DFT results

[r²SCAN] AlGa2Mn3 (P4/mmm, tetragonal): mean atomic volume = 14.1 A^3/atom
[r²SCAN] BiGaPd5 (P4/mmm, tetragonal): E_f = -0.38 eV per atom
[r²SCAN+U] Co4Cu3BiO12 (Im-3, cubic): ρ = 7.56 g/cm^3, formation energy with respect to competing phases = 35 meV atom⁻¹
[r²SCAN] NiSeO4 (Cmcm): ρ = 4.82 g/cm^3, formation energy with respect to competing phases = -47 meV atom⁻¹, energy of cohesion = 3.97 eV per atom; vs measured: density 4.808 g/cm³ (NiSO4 type, 298 K, X-ray density, X-ray powder diffraction)
[r²SCAN+rVV10] Pb3BaTe4 (R-3m, rhombohedral): highest hole effective mass in any crystal direction = 1.60 mₑ, splitting between the top two valence bands at the VBM = 0.52 eV, minimum splitting between the top two valence bands near the VBM = 0.17 eV, magnitude of the exchange splitting of the valence band edge = 0.00 eV
[AMSET without the carriers' screening of phonons (r²SCAN's bands fitted to HSE06's, with spin-orbit coupling)] Al2MoO6 (P42/mnm): POP share of the total electron scattering rate at 900 K (pure crystal) = 99 %, ratio of the maximum n-type power factor along the best axis to the worst-axis power factor at the same carrier concentration (AMSET, 900 K) = 3.7, (S²σ)_max along the best-performing axis (n-type, T = 900 K, AMSET) = 4.9 μW/(cm K²), AMSET n-type conductivity at 900 K for n = 10¹⁹ cm⁻³ = 4 S/cm, AMSET carrier mobility at an n-type doping level of 10¹⁹ cm⁻³ and T = 900 K = 3 cm² V⁻¹ s⁻¹
[r²SCAN] Na2Ga2GeS6 (Fdd2), (130) surface (remark: perhaps lowered by a distortion): γ_surf = 0.57 J m-2
[r²SCAN] Al2ZnV (P4/mmm, tetragonal): G-modulus = 85 GPa, Young's modulus of elasticity = 203 GPa
[DD-r²SCANH with spin-orbit coupling] Mg2BaO3 (Immm, orthorhombic): calculated bandgap energy = 6.05 eV
[r²SCAN] Ba3(AsO4)2 (R-3m): G-modulus = 36 GPa, Young's modulus of elasticity = 94 GPa
[r²SCAN, with independent particles] GaCo2Fe8 (C2/m, monoclinic), gap: HSE06: thickness for OD 3 at 193 nm = 76 nm, real part of the film's complex refractive index at 193 nm = 1.29, film k at 193 nm = 1.46
[evGW0] ordered InSb0.5P0.5 (P-4m2, tetragonal): calculated bandgap energy = 0.47 eV